Calculated properties

When the reaction P-O + H2S → P-SH + H-O of one molecule with one P-O bond in phosphosilicate glass (PSG) with P:Si = 1:8 (Si32P4O74 model) (one representative 1.55 Å P–O bond in a 152° P–O–Si linkage, with 4 O ligands on the attacked P and 1 P and 1 Si on the leaving O) is calculated with r²SCAN+rVV10 (remark: this method missed its lab check on reaction energies; the glass is a bond-switching model), the reaction free energy ΔG (T = 25 °C, p = 1 bar for each gas) is 1.32 eV, the reaction free energy ΔG (T = 400 °C, p = 1 bar for each gas) is 1.96 eV and the reaction free energy ΔG (T = 900 °C, p = 1 bar for each gas) is 2.76 eV.

We ran DFT-HSE06 on the complex formed by a beryllium-on-aluminum substitution and a zinc-on-aluminum substitution in AlN (charge -1, spin 1/2, about Cs symmetry, nucleus: Zn with 4 N at 1.96 to 2.24 Å, part of the defect, 2.24 Å from the atom with the most spin) and found that its zinc-67 nuclear quadrupole coupling constant (NQCC) is 50.5 MHz, its ηQ is 0.11, its Voronoi atomic spin population ρ is 0.049 electrons, its s-projected spin magnetization within the atom's PAW sphere is -0.010 electrons, its integrated p spin density inside the atomic PAW sphere is 0.022 electrons and its integrated d spin density inside the atomic PAW sphere is 0.034 electrons.

When the third intermediate in the aqueous cleavage of the Si-Si bond of SiF3-SiH2F (a cluster model of silicon) by HF2⁻ (3 further explicit waters, etchant at 1 mol/L, associative path; at this point: adduct) is calculated with B3LYP-D4/C-PCM, the distance between the central Si and the leaving Si is 2.392 Å.

We ran r²SCAN ΔSCF on r²SCAN+rVV10 geometries on a surface Co atom (bonded to 7 Si, and to Zr of the adsorbate; 0.6 Å below the adsorbate-free surface's top heavy atom; one of 3 alike) beside intact adsorbed ZrCp(NMe2)3 on clean Si-Co-Si trilayer-terminated CoSi2(111) (adsorbate coverage of 0.91 per nm²) (remark: its lab check passed, but had no case like this; partly dissociated, with a bond stretched by over 18%) and found that its Co 2p3/2 BE shift from the substrate signal is -0.17 eV, its initial-state contribution to the Co 2p3/2 core-level shift relative to the substrate peak is -0.08 eV and its Co 2p3/2 XPS shift due to final-state effects, measured from the substrate's own peak is -0.09 eV.